DFT-PBEsol gives orthorhombic CuGe2Sb3 (Imm2) a mean atomic volume of 27 Å^3/atom.